Computed values

| Crystal | Case | Functional | Remark | Mean ICOHP of the intact back bonds to N before the modification (surface Ga bonded to 1 F of the added atoms) [eV] | Mean ICOHP of the intact back bonds to N after the modification (surface Ga bonded to 1 F of the added atoms) [eV] |
|---|---|---|---|---|---|
| initially clean GaN(10-10) with 9.1 adsorbed HF molecules per nm² | in-plane supercell area: 0.99 nm2 | r²SCAN+rVV10 | a rebuilt layer, which a real surface needn't reach; from a provisional projection | -6.31 | -5.80 |